Calculated properties

At the DFT-r2SCAN level, an O atom (bonded to 4 In; 3.12 Å from the defect) at an O vacancy (charge 0; the missing O was bonded to 3 In and 1 Zn; nearest metals In at 1.2 Å, In at 2.2 Å, In at 2.4 Å, Zn at 2.6 Å and In at 3.6 Å) in amorphous indium-zinc oxide (2:1 In:Zn) (remark: such values missed their lab check; a learned potential made the glass; it may ionize in a larger cell) shows a quadrupole coupling C_Q of ¹⁷O of 2.65 MHz and a field-gradient asymmetry η of 0.49.

At the HSE06 on r2SCAN geometries level, an O atom (bonded to 2 In, 1 Ga and 1 Zn; 3.13 Å from the defect) at an O vacancy holding one H (charge +1; as H on metal; the missing O was bonded to 1 In, 2 Ga and 1 Zn; nearest metals Ga at 1.8 Å, In at 2.0 Å, Ga at 2.6 Å, Zn at 3.1 Å and Ga at 3.2 Å) in non-crystalline In–Ga–Zn oxide with [In]:[Ga]:[Zn] = 3:2:1 (remark: such values missed their lab check; a learned potential made the glass) shows a quadrupole coupling C_Q of ¹⁷O of 3.92 MHz.

According to HSE06 on r2SCAN geometries, an O atom (bonded to 4 In; 3.87 Å from the defect) at interstitial H (charge -1; as H on metal; nearest metals In at 2.0 Å, In at 2.1 Å, In at 2.1 Å, In at 2.4 Å and In at 4.0 Å) in amorphous indium-gallium oxide (3:1 In:Ga) (remark: such values missed their lab check; a learned potential made the glass; usually not the lowest form at this charge) has a quadrupole coupling C_Q of ¹⁷O of 1.59 MHz.

At the DFT-r2SCAN level, an O atom (neighbours In at 2.12 Å (which has 4 O), In at 2.13 Å (4 O), In at 2.28 Å (6 O), In at 2.40 Å (6 O); 2.31 Å from the defect) at an O vacancy (charge +2; the missing O was bonded to 2 In and 2 Zn; nearest metals Zn at 2.1 Å, In at 2.2 Å, In at 2.4 Å, Zn at 3.1 Å and In at 3.8 Å) in non-crystalline In–Ga–Zn oxide with [In]:[Ga]:[Zn] = 3:1:1 (remark: such values missed their lab check; a learned potential made the glass) shows a quadrupole coupling C_Q of ¹⁷O of 2.69 MHz and a field-gradient asymmetry η of 0.28.

According to DFT-r2SCAN, an O atom (bonded to 3 In; to 3 In and 1 Ga without the defect; 2.04 Å from the defect) at an O vacancy (charge +2; the missing O was bonded to 2 In and 2 Zn; nearest metals Zn at 2.2 Å, In at 2.3 Å, In at 2.5 Å, Zn at 2.5 Å and In at 3.4 Å) in non-crystalline In–Ga–Zn oxide with [In]:[Ga]:[Zn] = 10:1:1 (remark: such values missed their lab check; a learned potential made the glass) has a quadrupole coupling C_Q of ¹⁷O of 5.60 MHz and a field-gradient asymmetry η of 0.24.

At the DFT-r2SCAN level, an O atom (bonded to 4 In; 3.88 Å from the defect) at an O vacancy with one H 2.1 Å away (charge -1; as H on metal; the missing O was bonded to 3 In; the metals nearest to the vacant site are In at 1.6 Å, In at 1.8 Å, In at 2.1 Å, In at 3.6 Å and In at 3.8 Å) in amorphous In2O3 (a-In2O3) (remark: such values missed their lab check; a learned potential made the glass; it may ionize in a larger cell; metals trap two of the electrons, and in HSE06 such forms are almost never as stable as charge +1) shows a quadrupole coupling C_Q of ¹⁷O of -2.41 MHz and a field-gradient asymmetry η of 0.39.

According to HSE06 on r2SCAN geometries, an O atom (bonded to 1 In and 3 Zn at 2.02 to 2.10 Å) in amorphous indium-zinc oxide (5:1 In:Zn) (no defects, quench #3) (remark: such values missed their lab check; a learned potential made the glass) has a quadrupole coupling C_Q of ¹⁷O of -3.14 MHz.

According to HSE06 on r2SCAN geometries, an O atom (bonded to 1 In and 2 Ga at 1.81 to 2.38 Å) in amorphous indium-gallium oxide (1:5 In:Ga) (no defects, quench #3) (remark: such values missed their lab check; a learned potential made the glass) has a quadrupole coupling C_Q of ¹⁷O of 5.45 MHz.